CrZrHfN<sub>3</sub> in P3m1, no. 156, neutral V<sub>Cr</sub>, 24-atom supercell by PBE → density of states within about 0.4 eV of the Fermi level 0.278 states/eV per atom, spin polarisation near the Fermi level -20.31 %, net spin moment of the cell 5.071 μB, largest spin moment on one atom 1.923 μB
MoGeSi in I4mm, (110) surface, 9.2 Å film by PBE → density of states within about 0.2 eV of the Fermi level 0.546 states/eV per atom
(010) cotunnite-type BaCl<sub>2</sub> surface, 4.7-Å-thick slab by HSE06@PBE → calculated band gap 7.1 eV
WSnLi<sub>2</sub>O<sub>6</sub> in R3, no. 146, Cd<sub>Li</sub> (site 1 of 2), site fraction 1/8 by LDA (remark: doubtful: it includes the strain energy of another functional's geometry) → substitution energy 3.5 eV
Al<sub>2</sub>O<sub>3</sub> in R-3, no. 148, neutral V<sub>Al</sub> (site 1 of 3), supercell of 70 atoms, under oxygen-rich conditions by MACE-MPA-0+D3(BJ) (machine-learned potential) → formation energy 2.9 eV
Al<sub>2</sub>Pt<sub>2</sub>CoTi in Amm2, no. 38, W<sub>Ti</sub>, site fraction 1/6 by PBE → lattice constant a 3.975 Å, lattice constant b 3.878 Å, lattice constant c 11.14 Å, mean distance from the doped site to its 12 nearest neighbours 2.760 Å, change in volume per atom 0.134 %
NbTaAsP in Imm2, no. 44 by PBEsol → bulk modulus 197 GPa
NbZrC<sub>2</sub> in R-3m, no. 166, Sc<sub>Zr</sub>, x_Sc = 14.3% by PBE → density of states within about 0.4 eV of the Fermi level 0.303 states/eV per atom
TiGePTe<sub>2</sub> in R3m, no. 160, ultrathin sheet, 2-layer slab by LDA (remark: doubtful) → work function 5.1 eV
(100) MgSiO<sub>3</sub> surface in C2/m, no. 12, 5.2-Å-thick slab by PBEsol → ionization energy 6.4 eV
Sn3S2Se4 in C2/m, sheet, 1 layer by r²SCAN → calculated band gap 1.2 eV
(11-20) NiPdCo<sub>2</sub> surface in R-3m, no. 166, 5.1-Å-thick slab by PBEsol → work function 4.7 eV